Computed values

## CH2CO* → CH2C* + O* on Rh(100)
harmonic transition-state theory on RPBE//rev-vdW-DF2 results
log10 of the forward rate constant in s⁻¹ (200 °C): 0.9
log10 of the forward rate constant in s⁻¹ (300 °C): 3.1
log10 of the forward rate constant in s⁻¹ (400 °C): 4.6
log10 of the backward rate constant in s⁻¹ (300 °C, per site at unit coverages): 2.8
log10 of the reaction probability per collision from the gas (300 °C): -4.9

## reaction Ru(cyclo[C(CHCH3)CHCHCHCH])(EtCp)* → Ru(EtCp)* + cyclo[C(CHCH3)CHCHCHCH]* on Ru(0001)
harmonic transition-state theory on RPBE//rev-vdW-DF2 results
remark: an adsorbate's ring lies on the surface, and has nearly left its metal
log10 of the forward rate constant in s⁻¹ (200 °C): 11.3
log10 of the forward rate constant in s⁻¹ (300 °C): 11.6
log10 of the forward rate constant in s⁻¹ (400 °C): 11.9

## IrF6* → IrF5* + F* on Ir(211) precovered with 7.3 NH/nm², cell cross-section 1.09 nm^2
harmonic transition-state theory on rev-vdW-DF2 results
remark: this method missed its lab check on clean surfaces' barriers; includes a transfer of charge that depends on the cell, and is probably overstated; the layer rearranges into a higher form than its reference, and a lower one may exist; may be too fast, as any rise to the separated fragments isn't counted
log10 of the forward rate constant in s⁻¹ (200 °C): 3.7
log10 of the forward rate constant in s⁻¹ (300 °C): 5.1
log10 of the forward rate constant in s⁻¹ (400 °C): 6.1

## the reaction Hf(MeCp)N* → HfN* + (MeCp)* on Hf/N-terminated HfN(100)
harmonic transition-state theory on RPBE//rev-vdW-DF2 results
remark: DFT didn't follow the whole path
log10 of the forward rate constant in s⁻¹ (200 °C): -1.0
log10 of the forward rate constant in s⁻¹ (300 °C): 1.3
log10 of the forward rate constant in s⁻¹ (400 °C): 3.0
log10 of the backward rate constant in s⁻¹ (300 °C, per site at unit coverages): 7.7

## Rh(CH2CHCH2)(CO)2* → Rh(CH2CHCH2)(CO)* + CO* step on a mixed Al/Rh-terminated RhAl(110) slab carrying 7.9 co-adsorbed H per nm², cell cross-section 1.01 nm^2
harmonic transition-state theory on r2SCAN+rVV10//rev-vdW-DF2 results
remark: the same calculation in rev-vdW-DF2 missed its lab check on clean surfaces' barriers; may be too fast, as any rise to the separated fragments isn't counted
log10 of the forward rate constant in s⁻¹ (200 °C): 8.3
log10 of the forward rate constant in s⁻¹ (300 °C): 9.1
log10 of the forward rate constant in s⁻¹ (400 °C): 9.7
log10 of the reaction probability per collision from the gas (300 °C, if the layer doesn't block it): 0.0

## reaction Ni(iPr-dad)2* → Ni(iPr-dad)* + iPr-dad* on Al/Ni-terminated NiAl(110) precovered with 21.9 Ni per nm², 1.64 nm² cell, iPr-dad: 1,4-diisopropyl-1,4-diazabutadiene
harmonic transition-state theory on RPBE//rev-vdW-DF2 results
remark: the barrier may be far too high, as the path may not begin at the reactant's lowest pose; may include the slab's own magnetism; the program warned about an electronic state; DFT didn't follow the whole path; may be too fast, as any rise to the separated fragments isn't counted; the reactant is unbound in this method, so this means little
log10 of the forward rate constant in s⁻¹ (200 °C): 8.2
log10 of the forward rate constant in s⁻¹ (300 °C): 9.2
log10 of the forward rate constant in s⁻¹ (400 °C): 9.9

## CH3O* → HCHO* + H* on the Al-terminated D0₂₃ ZrAl3(110) surface
harmonic transition-state theory on r2SCAN+rVV10//rev-vdW-DF2 results
remark: the same calculation in rev-vdW-DF2 missed its lab check on barriers
log10 of the forward rate constant in s⁻¹ (200 °C): -7.7
log10 of the forward rate constant in s⁻¹ (300 °C): -4.2
log10 of the forward rate constant in s⁻¹ (400 °C): -1.7
log10 of the backward rate constant in s⁻¹ (300 °C, per site at unit coverages): 3.3

## SiH3Cl* → SiH2Cl* + H* on Cl-precovered, Si-terminated tetragonal MoSi2(112) (8.1 Cl/nm²), cell cross-section 1.24 nm^2
harmonic transition-state theory on optB88-vdW//rev-vdW-DF2 results
remark: the same calculation in rev-vdW-DF2 missed its lab check on clean surfaces' barriers; the surface itself rearranges; the layer has a lower arrangement that the search missed; the layer rearranges into a higher form than its reference, and a lower one may exist; may include a further rebuilding of the surface
log10 of the forward rate constant in s⁻¹ (200 °C): -6.4
log10 of the forward rate constant in s⁻¹ (300 °C): -3.2
log10 of the forward rate constant in s⁻¹ (400 °C): -0.9

## the reaction MoOCl4* → MoCl4* + O* on Mo(321) precovered with 7.2 CH3 per nm², 1.11 nm² cell
harmonic transition-state theory on r2SCAN+rVV10//rev-vdW-DF2 results
remark: the same calculation in rev-vdW-DF2 missed its lab check on clean surfaces' barriers; the layer rearranges into a higher form than its reference, and a lower one may exist; the barrier may be too high, as the path starts above the reactants' lowest state; the search may have missed a lower arrangement of the layer; may be too fast, as any rise to the separated fragments isn't counted
log10 of the forward rate constant in s⁻¹ (200 °C): -3.4
log10 of the forward rate constant in s⁻¹ (300 °C): -0.4
log10 of the forward rate constant in s⁻¹ (400 °C): 1.8

## the reaction Al(CH3CH(CH2)CH3)2(dmap)* → Al(CH3CH(CH2)CH3)2* + dmap* on Al/Cu-terminated η2-CuAl(001) (axes b < c < a), dmap: 1-dimethylamino-2-propoxide
harmonic transition-state theory on rev-vdW-DF2 results
remark: this method missed its lab check on barriers; the barrier may be far too high, as the path may not begin at the reactant's lowest pose
log10 of the forward rate constant in s⁻¹ (200 °C): -0.9
log10 of the forward rate constant in s⁻¹ (300 °C): 1.8
log10 of the forward rate constant in s⁻¹ (400 °C): 3.6
log10 of the backward rate constant in s⁻¹ (300 °C, per site at unit coverages): 4.1
log10 of the reaction probability per collision from the gas (300 °C): 0.0

## *RuH(PF3)4 → *Ru(PF3)4 + *H on the Al/Ru-terminated RuAl(110) facet
harmonic transition-state theory on r2SCAN+rVV10//rev-vdW-DF2 results
remark: the same calculation in rev-vdW-DF2 missed its lab check on barriers; the barrier may be too low, as DFT didn't follow the whole path; the slab's lower magnetic state isn't used
log10 of the forward rate constant in s⁻¹ (200 °C): 10.5
log10 of the forward rate constant in s⁻¹ (300 °C): 10.9
log10 of the forward rate constant in s⁻¹ (400 °C): 11.3
log10 of the backward rate constant in s⁻¹ (300 °C, per site at unit coverages): 6.8

## dissociation of Si3H8* into SiH3SiH2SiH2* and H* on the Si-terminated HfSi(210) surface (lattice parameters b < c < a)
harmonic transition-state theory on RPBE//rev-vdW-DF2 results
remark: an adsorbate has partly split
log10 of the forward rate constant in s⁻¹ (200 °C): 10.6
log10 of the forward rate constant in s⁻¹ (300 °C): 11.1
log10 of the forward rate constant in s⁻¹ (400 °C): 11.5
log10 of the backward rate constant in s⁻¹ (300 °C, per site at unit coverages): 9.1

## surface reaction SiHCl3* → SiHCl2* + Cl* over NiSi(111) (Ni/Si termination) at an iPr-dad coverage of 0.6 per nm², 1.54 nm² cell, iPr-dad: 1,4-diisopropyl-1,4-diazabutadiene
harmonic transition-state theory on optB88-vdW//rev-vdW-DF2 results
remark: the same calculation in rev-vdW-DF2 missed its lab check on clean surfaces' barriers; the path may rise further; only an estimate, as no saddle converged
log10 of the forward rate constant in s⁻¹ (200 °C): 8.2
log10 of the forward rate constant in s⁻¹ (300 °C): 8.8
log10 of the forward rate constant in s⁻¹ (400 °C): 9.3
log10 of the backward rate constant in s⁻¹ (300 °C, per site at unit coverages): -4.0